{"compound": "Cu₃Mo₂O₉", "space_group": "P2₁/m", "method": "DFT (r2SCAN)", "density [g/cc]": 4.42, "E_compound − E_competing phases [meV per atom]": 17, "cohesive energy (E_coh) [eV per atom]": 4.97}
{"compound": "KCo₂Se₃", "space_group": "Cmcm", "method": "DFT (r2SCAN)", "formation energy from the elements [eV per atom]": -0.58}
{"compound": "RbGe₃As₃", "space_group": "Pnma", "method": "r2SCAN+rVV10", "density [g/cc]": 4.80, "E_compound − E_competing phases [meV per atom]": -10, "cohesive energy (E_coh) [eV per atom]": 3.43}
{"compound": "Co₂ZnSi", "space_group": "Fm-3m", "method": "DFT (r2SCAN)", "shear modulus [GPa]": 101, "Young's modulus [GPa]": 262}
{"compound": "LiSiB", "space_group": "P63mc", "method": "diffusion Monte Carlo on cohesion (with LDA's fixed nodes, against r2SCAN)", "DMC correction to the cohesive energy [eV per atom]": -0.07}
{"compound": "Magnéli phase V₅O₉", "system": "(10-1) surface plane", "method": "r2SCAN+rVV10", "surface energy γ [J/m²]": 1.35}
{"compound": "HoMoB₄", "space_group": "Pbam", "system": "(110) surface plane", "method": "DFT (r2SCAN)", "surface energy γ [J/m²]": 2.84}
{"compound": "Lu₆Ni₂Sn", "space_group": "Immm", "system": "(011) surface plane, treated as non-magnetic", "method": "DFT (PBEsol)", "surface energy γ [J/m²]": 1.35}
{"compound": "CaMg₇Si₈O₂₄", "space_group": "P1", "method": "DFT (r2SCAN)", "bulk modulus K [GPa]": 107}
{"compound": "Ti₇Ni₃", "space_group": "P6₃mc", "system": "(20-21) surface plane, treated as non-magnetic", "method": "DFT (r2SCAN)", "surface energy γ [J/m²]": 2.12}
{"compound": "HoCd₄", "space_group": "Imma", "system": "(100) surface plane", "method": "DFT (r2SCAN)", "work function φ [eV]": 3.90}
{"compound": "CaMn₁₆O₃₂", "space_group": "P1", "method": "r2SCAN+U", "density [g/cc]": 4.37, "E_compound − E_competing phases [meV per atom]": 13}